Simulation summary

Q: What does GGA-PBEsol give for TiNiLa2O6 in P4/mmm?
A: The density of states N(E) averaged over approximately EF ± 0.2 eV is 0.188 states/eV per atom and the electron spin polarization in an energy window around EF is 5.97 %.

Task: estimate the GGA-PBEsol result for SnSeTe in P3m1.
Answer: density of states N(E) averaged over approximately EF ± 0.2 eV 0.474 states/eV per atom and mean carrier speed at the Fermi energy 6.067 10⁵ m/s

Q: What does rev-vdW-DF2 give for SnNbTe4 in P-6m2 (at 4 GPa)?
A: The density of states N(E) averaged over approximately EF ± 0.2 eV is 0.891 states/eV per atom.

Q: What does LDA give for Rh3AgPt in R3m?
A: The density of states N(E) averaged over approximately EF ± 0.2 eV is 1.382 states/eV per atom.

Q: What does GGA-PBE give for PdPt3Ge4 in Pm?
A: The density of states N(E) averaged over approximately EF ± 0.2 eV is 0.275 states/eV per atom.

Task: estimate the LDA result for MgSc7 in P-6m2 (+1.2% biaxial strain in the (0001) plane).
Answer: density of states N(E) averaged over approximately EF ± 0.2 eV 1.887 states/eV per atom, elastic strain energy 2.266 meV atom⁻¹ and mean in-plane stress σ∥ (positive = tensile) 1.439 GPa

Task: estimate the GGA-PBE result for SiC in P6_3/mmc.
Answer: density of states N(E) averaged over approximately EF ± 0.2 eV 0.117 states/eV per atom and energy difference ΔE with respect to the R3m phase 786.2 meV atom⁻¹

Task: estimate the LDA result for Al4Ni in I4/mmm.
Answer: density of states N(E) averaged over approximately EF ± 0.2 eV 0.344 states/eV per atom

Q: What does GGA-PBEsol give for Ru4Nb2TaTi in Amm2 (at a pressure of 6 GPa)?
A: The density of states N(E) averaged over approximately EF ± 0.2 eV is 0.906 states/eV per atom.

Q: What does r²SCAN give for Nb2TaZrN4 in P3m1 (biaxial ε∥ = -2.4%, (0001) plane)?
A: The density of states N(E) averaged over approximately EF ± 0.2 eV is 0.193 states/eV per atom, the elastic strain energy is 30.45 meV atom⁻¹ and the mean in-plane stress σ∥ (positive = tensile) is -19.11 GPa.

Q: What does GGA-PBEsol give for MnNiTe2 in R-3m?
A: The density of states N(E) averaged over approximately EF ± 0.2 eV is 0.530 states/eV per atom, the mean carrier speed at the Fermi energy is 4.508 10⁵ m/s, the electron spin polarization in an energy window around EF is 14.30 % and the highest spin magnetic moment among all atomic sites is 3.597 Bohr magnetons.

Task: estimate the GGA-PBE result for CsCl-type CuTi (P4/mmm starting geometry) (remark: doubtful: the cells may be in different spin or electronic states, so their differences needn't come from the stated change).
Answer: density of states N(E) averaged over approximately EF ± 0.2 eV 0.720 states/eV per atom and mean carrier speed at the Fermi energy 3.239 10⁵ m/s

Task: estimate the SCAN result for AuNaAs in P6_3/mmc.
Answer: density of states N(E) averaged over approximately EF ± 0.2 eV 0.540 states/eV per atom

Task: estimate the rev-vdW-DF2 result for SnWS3Se in P3m1.
Answer: density of states N(E) averaged over approximately EF ± 0.2 eV 0.271 states/eV per atom

Task: estimate the LAK result for HfTaC2 in P-6m2.
Answer: density of states N(E) averaged over approximately EF ± 0.2 eV 0.556 states/eV per atom and mean carrier speed at the Fermi energy 3.896 10⁵ m/s

Q: What does vdW-DF-cx give for WMoP2As2 in Cm (+1% uniaxial strain along [001])?
A: The density of states N(E) averaged over approximately EF ± 0.2 eV is 0.198 states/eV per atom, the elastic strain energy is 1.136 meV atom⁻¹ and the applied uniaxial stress (σ > 0 for tension) is 2.087 GPa.